Calculated properties

| formula | space group | theory | remark | result |
|---|---|---|---|---|
| ordered InTe0.5Se0.5 | P63mc | MACE-MPA-0+D3(BJ) (machine-learned potential) | - | G_Hill 10.68 GPa; isotropic Young's modulus in the Voigt–Reuss–Hill (VRH) scheme 28.02 GPa; elastic tensor component C11 49.79 GPa; elastic tensor component C12 19.19 GPa; elastic tensor component C13 12.20 GPa; elastic tensor component C33 39.20 GPa |
| ZnGa2Se2S2 | P-42m | SevenNet-l3i5 (machine-learned potential) | - | G_Hill 24.04 GPa; isotropic Young's modulus in the Voigt–Reuss–Hill (VRH) scheme 61.20 GPa; elastic tensor component C11 66.10 GPa; elastic tensor component C12 39.78 GPa; elastic tensor component C13 33.08 GPa; elastic tensor component C33 61.30 GPa |
| Cu2AlGaSe2Te2 | C2 | r²SCAN | - | G_Hill 29.15 GPa; isotropic Young's modulus in the Voigt–Reuss–Hill (VRH) scheme 75.52 GPa; mixing enthalpy with respect to I212121 CuAlSeTe and I212121 CuGaSeTe 0.752 meV per atom; νH 0.295; vL (polycrystal) 4.312 km/s; S-wave velocity of the polycrystalline material 2.324 km/s |
| Ti2TaNi2Al5 | P4/mbm | EAM (force field) | doubtful: it relaxed to a cell whose proportions differ from the given one's by over 8% | G_Hill 23.45 GPa; isotropic Young's modulus in the Voigt–Reuss–Hill (VRH) scheme 64.64 GPa; elastic tensor component C11 119.4 GPa; elastic tensor component C12 85.21 GPa; elastic tensor component C13 69.80 GPa; elastic tensor component C33 110.5 GPa |
| ordered HfAl2.5Ga0.5 | C222 | MACE-MPA-0 (machine-learned potential) | - | G_Hill 88.06 GPa; isotropic Young's modulus in the Voigt–Reuss–Hill (VRH) scheme 210.7 GPa; maximum zone-centre vibrational frequency of the computational cell 345.1 cm⁻¹; mixing enthalpy with respect to I4/mmm HfGa3 and I4/mmm HfAl3 4.463 meV per atom; νH 0.197; vL (polycrystal) 5.802 km/s |
| Hg2Zn4S2TeSe3 | Cm | MACE-MPA-0 (machine-learned potential) | - | G_Hill 18.01 GPa; isotropic Young's modulus in the Voigt–Reuss–Hill (VRH) scheme 47.88 GPa; maximum zone-centre vibrational frequency of the computational cell 277.9 cm⁻¹; mixing enthalpy with respect to P3m1 HgZn2SSe2 and P3m1 HgZn2STe2 3.74 meV per atom; νH 0.330; vL (polycrystal) 3.466 km/s |
| Ti2VSi2Ge | Cmmm | PET-MAD-S 1.6 (machine-learned potential) | - | G_Hill 41.21 GPa; isotropic Young's modulus in the Voigt–Reuss–Hill (VRH) scheme 112.0 GPa; νH 0.359; vL (polycrystal) 5.946 km/s; S-wave velocity of the polycrystalline material 2.785 km/s; elastic Debye temperature θD 384.1 K |
| Mn3Ni | I4/mmm | MEAM (force field) | - | G_Hill 47.41 GPa; isotropic Young's modulus in the Voigt–Reuss–Hill (VRH) scheme 128.2 GPa; elastic tensor component C11 188.2 GPa; elastic tensor component C12 125.2 GPa; elastic tensor component C13 122.8 GPa; elastic tensor component C33 185.6 GPa |
| Sc2Rh6B | Fm-3m | MACE-MPA-0 (machine-learned potential) | - | G_Hill 77.21 GPa; isotropic Young's modulus in the Voigt–Reuss–Hill (VRH) scheme 204.4 GPa; elastic tensor component C11 276.2 GPa; elastic tensor component C12 151.6 GPa; elastic tensor component C44 89.15 GPa; νH 0.324 |
| HfTaSi | Ima2 | PET-OMat-S (machine-learned potential) | - | G_Hill 102.9 GPa; isotropic Young's modulus in the Voigt–Reuss–Hill (VRH) scheme 257.0 GPa; νH 0.249; vL (polycrystal) 4.981 km/s; S-wave velocity of the polycrystalline material 2.880 km/s; elastic Debye temperature θD 368.1 K |
| HfTaNbWC4 | Cm | PET-OMat-S (machine-learned potential) | - | G_Hill 173.7 GPa; isotropic Young's modulus in the Voigt–Reuss–Hill (VRH) scheme 433.4 GPa; maximum zone-centre vibrational frequency of the computational cell 664.5 cm⁻¹; mixing enthalpy with respect to Cm HfNb2WC4 and Cm HfTa2WC4 -1.971 meV per atom; νH 0.248; vL (polycrystal) 6.433 km/s |
| ordered Mg0.5Zn0.5Se | Pmn21 | SevenNet-0 (machine-learned potential) | - | G_Hill 20.14 GPa; isotropic Young's modulus in the Voigt–Reuss–Hill (VRH) scheme 53.45 GPa; νH 0.327; vL (polycrystal) 4.391 km/s; S-wave velocity of the polycrystalline material 2.226 km/s; elastic Debye temperature θD 253.1 K |
| Zr2Pd2AlSb | I-42d | SevenNet-l3i5 (machine-learned potential) | - | G_Hill 36.28 GPa; isotropic Young's modulus in the Voigt–Reuss–Hill (VRH) scheme 99.33 GPa; elastic tensor component C11 175.3 GPa; elastic tensor component C12 101.9 GPa; elastic tensor component C13 101.1 GPa; elastic tensor component C33 178.0 GPa |
| Ag7Cu3 | P4/mmm | PET-MAD-S 1.6 (machine-learned potential) | - | G_Hill 32.64 GPa; isotropic Young's modulus in the Voigt–Reuss–Hill (VRH) scheme 87.84 GPa; elastic tensor component C11 136.8 GPa; elastic tensor component C12 61.01 GPa; elastic tensor component C13 86.75 GPa; elastic tensor component C33 111.2 GPa |
| Nb5Mo4Al | P4/mmm | PET-OMat-S (machine-learned potential) | - | G_Hill 57.33 GPa; isotropic Young's modulus in the Voigt–Reuss–Hill (VRH) scheme 156.1 GPa; elastic tensor component C11 298.5 GPa; elastic tensor component C12 134.8 GPa; elastic tensor component C13 139.5 GPa; elastic tensor component C33 271.6 GPa |
| NbRhNi2 | Pmmn | SevenNet-l3i5 (machine-learned potential) | - | G_Hill 51.77 GPa; isotropic Young's modulus in the Voigt–Reuss–Hill (VRH) scheme 143.8 GPa; νH 0.389; vL (polycrystal) 5.428 km/s; S-wave velocity of the polycrystalline material 2.318 km/s; elastic Debye temperature θD 327.6 K |